DFT results

Within DFT-r2SCAN, Cr4GaAl [P4/mmm] is found to have an ε1 at 633 nm of 12 and an imaginary part of the dielectric function at 633 nm of 20. Within DFT-r2SCAN, Ca12PdZn6 [Im-3] is found to have an ε1 at 633 nm of -10 and an imaginary part of the dielectric function at 633 nm of 7.8. Within DFT-r2SCAN, YPt5Ge [P4/mmm] is found to have an ε1 at 633 nm of 10 and an imaginary part of the dielectric function at 633 nm of 32. Within DFT-r2SCAN, ScTi4Pt5 [P4/mmm] is found to have an ε1 at 633 nm of -6.3 and an imaginary part of the dielectric function at 633 nm of 21. Within DFT-r2SCAN, Pd2Ga3 [P-3m1] is found to have an ε1 at 633 nm of 2.9 and an imaginary part of the dielectric function at 633 nm of 24. CaAu4Si [Cmcm] was studied in DFT-r2SCAN, where its ε1 at 633 nm equals -12 and its imaginary part of the dielectric function at 633 nm equals 15. Hf2NiAu3 [P4mm] was studied in DFT-r2SCAN, where its ε1 at 633 nm equals 15 and its imaginary part of the dielectric function at 633 nm equals 15. Pd6AgAu5 [Cmmm] was studied in DFT-r2SCAN, where its ε1 at 633 nm equals -9.9 and its imaginary part of the dielectric function at 633 nm equals 17. Hf2Ni3Sn2 [R3m] was studied in DFT-r2SCAN, where its ε1 at 633 nm equals 9.4 and its imaginary part of the dielectric function at 633 nm equals 18. Li2Sc2PdPtAl2 [P-4m2] was studied in DFT-r2SCAN, where its ε1 at 633 nm equals 21 and its imaginary part of the dielectric function at 633 nm equals 15. Cu15Au4Ge [P4/mmm] was studied in DFT-r2SCAN, where its ε1 at 633 nm equals -12 and its imaginary part of the dielectric function at 633 nm equals 10. Ba4MgAg [P4/mmm] was studied in DFT-r2SCAN, where its ε1 at 633 nm equals -3.0 and its imaginary part of the dielectric function at 633 nm equals 7.2. AgF [Pmmn] was studied in DFT-r2SCAN, where its ε1 at 633 nm equals 5.1 and its imaginary part of the dielectric function at 633 nm equals 1.6. Y3CuGa12 [P4/mmm] was studied in DFT-r2SCAN, where its ε1 at 633 nm equals -17 and its imaginary part of the dielectric function at 633 nm equals 35. Within DFT-r2SCAN, Mg2Zn3Sn [P63/mmc] is found to have an ε1 at 633 nm of -19 and an imaginary part of the dielectric function at 633 nm of 37. CaPt4Tl [F-43m] was studied in DFT-r2SCAN, where its ε1 at 633 nm equals 5.3 and its imaginary part of the dielectric function at 633 nm equals 31.